DFT results

Ca₃LaMg₈ (space group R3m, #160); r²SCAN; spectral extent of optical hyperbolicity: 0.00 eV; mean imaginary part of the interband dielectric function from 800 to 2500 nm: 50
bilayer iridate Sr₃Ir₂O₇ (space group I4/mmm, #139); r²SCAN; spectral extent of optical hyperbolicity: 0.56 eV; mean imaginary part of the interband dielectric function from 800 to 2500 nm: 1.5
Ca₂RhGa (space group P2₁/m, #11); r²SCAN; spectral extent of optical hyperbolicity: 0.00 eV; mean imaginary part of the interband dielectric function from 800 to 2500 nm: 29
Mg₃Ni₂Ag (space group P4/mmm, #123); r²SCAN; spectral extent of optical hyperbolicity: 0.00 eV; mean imaginary part of the interband dielectric function from 800 to 2500 nm: 34
MgAgIn14 (space group P4/mmm); r²SCAN; spectral extent of optical hyperbolicity: 0.00 eV; mean imaginary part of the interband dielectric function from 800 to 2500 nm: 88
Nb₄C₃As (space group P6₃/mmc, #194); r²SCAN; spectral extent of optical hyperbolicity: 0.00 eV; mean imaginary part of the interband dielectric function from 800 to 2500 nm: 43
Mg₂Ir₃Zn₃ (space group Amm2, #38); r²SCAN; spectral extent of optical hyperbolicity: 0.00 eV; mean imaginary part of the interband dielectric function from 800 to 2500 nm: 42
La₂PdSn₃ (space group Cm, #8); r²SCAN; spectral extent of optical hyperbolicity: 0.00 eV; mean imaginary part of the interband dielectric function from 800 to 2500 nm: 45
LaCuAu₄Al₂ (space group R3̄m, #166); r²SCAN; spectral extent of optical hyperbolicity: 0.00 eV; mean imaginary part of the interband dielectric function from 800 to 2500 nm: 43
Mg₃Ag₃Zn₂Ga (space group P6̄2m, #189); r²SCAN; spectral extent of optical hyperbolicity: 0.00 eV; mean imaginary part of the interband dielectric function from 800 to 2500 nm: 57
ZrTiZn₂ (space group P4/mmm, #123); r²SCAN; spectral extent of optical hyperbolicity: 0.00 eV; mean imaginary part of the interband dielectric function from 800 to 2500 nm: 36
Zr₂Ta (space group Cm, #8); r²SCAN; spectral extent of optical hyperbolicity: 0.00 eV; mean imaginary part of the interband dielectric function from 800 to 2500 nm: 61
Ca₅Pd₂In (space group I4/mcm, #140); r²SCAN; spectral extent of optical hyperbolicity: 0.00 eV; mean imaginary part of the interband dielectric function from 800 to 2500 nm: 38
V₂CoPd (space group P4/mmm, #123); r²SCAN; spectral extent of optical hyperbolicity: 0.00 eV; mean imaginary part of the interband dielectric function from 800 to 2500 nm: 46
La₂PdAl₃ (space group R3̄m, #166); r²SCAN; spectral extent of optical hyperbolicity: 0.00 eV; mean imaginary part of the interband dielectric function from 800 to 2500 nm: 41
LaRhPdIn (space group P3̄m1, #164); r²SCAN; spectral extent of optical hyperbolicity: 0.00 eV; mean imaginary part of the interband dielectric function from 800 to 2500 nm: 34